First-principles data

Compound	Symmetry	Theory	Remark	Result
La2Ga2Se	R-3m	r2SCAN+rVV10	-	EFG V_zz (La) 2.41 ×10²¹ V/m²; η_Q(La) 0.00; La quadrupolar coupling constant C_Q (absolute value) 12.0 MHz; highest ν_NQR(La) 2.57 MHz; EFG V_zz (Ga) -1.27 ×10²¹ V/m²; η_Q(Ga) 0.00
CdHF	Fmmm	r2SCAN+rVV10	-	m_e* 0.19 mₑ
CdBi2	I4122	r2SCAN+rVV10	metallic, and in good metals electrons carry most of the heat	Pugh ratio (K/G) 3.93; longitudinal sound velocity 2.24 km s⁻¹; speed of sound (transverse waves) 0.98 km s⁻¹; average elastic wave velocity v_m 1.10 km s⁻¹; Debye temperature 101 K; theoretical minimum κ_L 0.22 W/mK
Pd5AlSn	P4/mmm	r²SCAN	-	density of states at the Fermi level with spin-orbit coupling 0.28 per eV per atom